Simulation summary

ZrNiGe half-Heusler, +3% biaxial strain in the (001) plane by PET-OMat-S (machine-learned potential) → E(ε) − E(0) 24.40 meV per atom, half-trace of the in-plane stress tensor (compression negative) 7.282 GPa
post-perovskite MgGeO$_3$ in Cmcm, no. 63, +1.5% uniaxial strain along [010] by optB88-vdW → E(ε) − E(0) 1.833 meV per atom, tension-positive uniaxial stress 4.474 GPa
B3As2Sb in Imm2, +1.5% uniaxial strain along [010] by MACE-MPA-0 (machine-learned potential) → E(ε) − E(0) 1.823 meV per atom, tension-positive uniaxial stress 2.551 GPa
Tl2PdHgCl6 in C2/m, +3% shear strain between [001] and [010] by LDA → E(ε) − E(0) 0.806 meV per atom, τ$_{shear}$ 0.357 GPa
InGa$_2$N$_3$ in P3m1, no. 156, +2.4% biaxial strain in the (0001) plane by r²SCAN → E(ε) − E(0) 15.51 meV per atom, half-trace of the in-plane stress tensor (compression negative) 7.865 GPa
Mg2CdO3 in P-3m1, +1.6% biaxial strain in the (10-10) plane, other dimensions held by mBEEF → E(ε) − E(0) 5.835 meV per atom, half-trace of the in-plane stress tensor (compression negative) 5.703 GPa
As2OSeS in P1, -0.8% isotropic strain within the (010) plane by r2SCAN+D3(BJ) → E(ε) − E(0) 0.320 meV per atom, half-trace of the in-plane stress tensor (compression negative) -0.309 GPa
lonsdaleite Si, +4.5% shear strain between [1-100] and [0001] by r²SCAN → E(ε) − E(0) 6.790 meV per atom, τ$_{shear}$ 2.395 GPa
Rb2AgRhH6 in P-3m1, -4.5% biaxial strain in the (0001) plane, other dimensions held by GGA-PBEsol → E(ε) − E(0) 10.28 meV per atom, half-trace of the in-plane stress tensor (compression negative) -2.542 GPa
wurtzite BeO in P63mc, +1% biaxial strain in the (10-10) plane by Tersoff (force field) → E(ε) − E(0) 2.349 meV per atom, half-trace of the in-plane stress tensor (compression negative) 5.006 GPa
Au$_3$InSnBi in R3, no. 146, +3.6% shear strain between [11-20] and [1-100] by PET-OMAD-S (machine-learned potential) → E(ε) − E(0) 0.753 meV per atom, τ$_{shear}$ 0.230 GPa
chalcopyrite ZnGeAs2 in I-42d, +3.6% biaxial strain in the (110) plane by LDA → E(ε) − E(0) 25.60 meV per atom, half-trace of the in-plane stress tensor (compression negative) 5.051 GPa